According to r2SCAN+rVV10, the etch step *Ta + *OH + HI(g) → *Ta-I + H2O(g) (HI turning OH into H2O) on amorphous Ta<sub>2</sub>O<sub>5</sub> with a surface OH density of 4.7 nm⁻² (Ta site with six starting O neighbours at 1.86, 1.90, 1.93, 1.97, 2.16, 2.17 Å, cell area 1.27 nm²) (remark: one patch of a glass that a learned potential made; the surface is metastable, as it has a lower form) has a change in zero-point energy upon adsorption, before reaction of 0.03 eV and a vibrational zero-point energy of the separated products relative to that of the separated reactants of 0.08 eV.
At the r2SCAN with HSE06 band edges level, Pb<sub>Ta</sub> in anosovite-type tantalum(V) nitride (occupying 8f with 6 N neighbours averaging 2.09 Å, Pb at 0 eV and Ta at -1.68 eV relative to the elemental phases) (remark: not checked against measurements) shows a formation energy at the VBM for charge state +3 of 3.43 eV, a formation energy at the VBM for charge state +2 of 4.75 eV, a formation energy at the VBM for charge state -1 of 7.25 eV, a formation energy at the VBM for charge state -2 of 9.46 eV, a formation energy at the VBM for charge state -3 of 11.51 eV and a defect formation enthalpy with the Fermi energy at midgap of 6.12 eV.
At the rev-vdW-DF2 level, the band of the rock of CH3 bonded to N (the 2nd highest in wavenumber of 3 such; one mode per cell) at the reacting site before the step NMe2* + H* → HNMe2 (earlier: HNMe2 dissociates at a bond to H) on uncovered (111) face of rhodium (1.0 nm² per periodic cell) (remark: such values missed their lab check in r2SCAN+rVV10) shows a harmonic frequency of 1082 cm^-1.
At the r2SCAN ΔSCF on r2SCAN+rVV10 geometries level, a surface O atom (bonded to 3 Hf, and to Co of the adsorbate; 1.3 Å below the adsorbate-free surface's top heavy atom) beside the adsorbed product of the step O-H* + CoCp2 → O-Co(C5H5)* + CpH on hydroxylated monoclinic HfO2(-111), with 2.3 terminal OH and 2.3 bridging OH per nm² (coverage 0.76 per nm²) (remark: its lab check passed, but had no case like this; the product may have lower forms; less sure, as electrons probably drifted into a level that the hole pulls down) shows an E<sub>B</sub>(O 1s) (adsorbate-free surface E<sub>vac</sub> = 0, calibrated to one experimental line) of 535.22 eV, an oxygen 1s core-electron binding energy shift (ΔCEBE) from the same level in the substrate of 0.01 eV and an O 1s final-state shift vs. the substrate line of -0.10 eV.
At the r2SCAN level, an O atom (bonded to 1 In, 1 Ga and 2 Zn; 3.21 Å from the defect) at an O vacancy with one H 2.2 Å away (charge -1; as H on metal; the missing O was bonded to 2 In and 2 Ga; the metals nearest to the vacant site are In at 1.5 Å, Zn at 1.7 Å, In at 2.3 Å, Ga at 2.8 Å and Ga at 3.7 Å) in a-InGaZnO (In:Ga:Zn = 4:2:3) (remark: such values missed their lab check; a learned potential made the glass; metals trap two of the electrons, and in HSE06 such forms are almost never as stable as charge +1) shows a ¹⁷O NMR quadrupolar coupling parameter C_Q of 3.44 MHz and an asymmetry parameter of the nuclear quadrupole interaction of 0.46.
According to HSE06 on r2SCAN geometries, an O atom (bonded to 4 In; 3.71 Å from the defect) at an O vacancy holding one H (charge +1; as H on metal; the missing O was bonded to 2 In and 1 Ga; nearest metals Ga at 1.9 Å, In at 2.1 Å, In at 2.2 Å, In at 3.4 Å and In at 3.6 Å) in amorphous indium gallium oxide with an atomic In:Ga ratio of 2:1 (remark: such values missed their lab check; a learned potential made the glass) has a ¹⁷O NMR quadrupolar coupling parameter C_Q of 2.71 MHz.
According to rev-vdW-DF2, the reaction MoCp(CO)2(NO)* → Mo(cyclo[CCHCHCHCH])(CO)2(NO)* + H* on Mo(321) precovered with 1.8 (Cp) per nm² (slab cell with a surface area of 1.67 nm²) (remark: this method missed its lab check on clean surfaces' barriers; an adsorbed state may be short-lived) has an activation energy (E<sub>a</sub>) relative to the adsorbed reactant state of 0.91 eV.
At the r2SCAN level, an O atom (bonded to 2 Ga and 1 Zn at 1.84 to 1.96 Å) in a-InGaZnO (In:Ga:Zn = 1:3:6) (melt-quench model no. 6, without defects) (remark: such values missed their lab check; a learned potential made the glass) shows a ¹⁷O NMR quadrupolar coupling parameter C_Q of 5.35 MHz and an asymmetry parameter of the nuclear quadrupole interaction of 0.74.
At the r2SCAN+rVV10//rev-vdW-DF2 level, the overall reaction Nb(CH<sub>3</sub>O)<sub>5</sub>(g) + 2SiCl<sub>4</sub>(g) + (3/2)H<sub>2</sub>(g) = NbSi<sub>2</sub>(s) + 5HCHO(g) + 8HCl(g) (remark: this method missed its lab check, putting depositions too far uphill) shows an electronic contribution to the reaction energy of 14.71 eV, a Δ<sub>r</sub>G at 200 °C, p<sub>i</sub> = 1 bar for every gas of 7.95 eV, a Δ<sub>r</sub>G at 300 °C, p<sub>i</sub> = 1 bar for every gas of 6.74 eV and a Δ<sub>r</sub>G at 400 °C, p<sub>i</sub> = 1 bar for every gas of 5.55 eV.
At the PBE0-D3(BJ)//ωB97X-D3(BJ) level, the gas-phase dissociative electron attachment e⁻ + TeCl(OSiMe3) → Te(OSiMe3)⁻ + Cl (remark: not checked against measurements) shows a thermochemical reaction threshold ΔE(0 K) of 0.80 eV.
According to r2SCAN+rVV10, a surface O atom (bonded to 2 Al, and to Zr of the adsorbate; 0.2 Å above the adsorbate-free surface's top heavy atom; one of 2 alike) beside reacted ZrCl4 (split into Cl3Zr (on Al and O) and Cl (on Al)) on pristine surface of amorphous Al<sub>2</sub>O<sub>3</sub> (surface concentration Γ = 0.90 nm⁻²) (remark: one small patch, and a learned potential made the glass; other products may be lower) has a d<sub>min</sub>(O–Al) of 1.76 Å, a largest bond length d(O–Al) of 1.89 Å and an interatomic distance of the O-Zr bond (substrate to adsorbate) of 2.14 Å.
According to transition-state theory on r2SCAN+rVV10, Re/Re(0001), single adatom at a B-type step (remark: this method missed its lab check on barriers) has an intralayer hop rate per path on the terrace, 25 °C of 7200 s⁻¹, an intralayer hop rate per path on the terrace, 100 °C of 370000 s⁻¹, an intralayer hop rate per path on the terrace, 250 °C of 3.4e+07 s⁻¹ and an intralayer hop rate per path on the terrace, 400 °C of 4.1e+08 s⁻¹.
According to HSE06, migration of the P<sub>Si</sub>–V<sub>Si</sub> pair in 3C-silicon carbide (path: the lowest for long-range travel, charge 0) (remark: not checked against measurements) has a migration energy barrier of 5.12 eV.
According to harmonic transition-state theory on optB88-vdW//rev-vdW-DF2, the dissociation step *CH<sub>3</sub>CO → *CH<sub>3</sub> + *CO on the (100) facet of Ir (remark: the same calculation in rev-vdW-DF2 missed its lab check on barriers) has a 200 °C forward rate constant, log10(k/s⁻¹) of -0.3, a 300 °C forward rate constant, log10(k/s⁻¹) of 2.1, a 400 °C forward rate constant, log10(k/s⁻¹) of 3.8 and a log10 k<sub>b</sub> (s⁻¹ per site, unit coverages) at 300 °C of -3.8.
At the RPBE//rev-vdW-DF2 level, the reaction Hf(N(CH3)2)Cp(NH)* → Hf(N(CH3)2)(Cp)* + NH* on Hf/N-terminated HfN(100) shows an activation energy (E<sub>a</sub>) relative to the adsorbed reactant state of 2.14 eV.
According to LC-ωPBE-D3(BJ)/SMD//B3LYP-D4, the reaction GeH(OH)<sub>2</sub>-GeH<sub>3</sub> + NH<sub>2</sub>O⁻ (Ge-Ge cleavage, aqueous, Ge cluster model) (plus 3 explicit H2O, etchant conc. 1 M, proceeding associatively) (remark: this method missed its lab check) has a Gibbs free energy of association of the separated reactants into the reactant complex at 25 °C of 2.9 kJ mol⁻¹, a free energy of intermediate 1 (adduct) at 25 °C with respect to the separated reactants of 11.9 kJ mol⁻¹, a ΔG<sub>TS2</sub> (Ge-Ge breaking, T = 25 °C, relative to the free reactants) of 85.8 kJ mol⁻¹, a relative Gibbs energy ΔG of INT2 (bond cleaved, incoming group bound to the central atom, 25 °C, separated reactants as zero) of 66.3 kJ mol⁻¹, a ΔG(separated reactants → H-transfer TS3) at 25 °C of 79.9 kJ mol⁻¹ and a Gibbs free energy of the product complex relative to the separated reactants at 25 °C of 4.2 kJ mol⁻¹.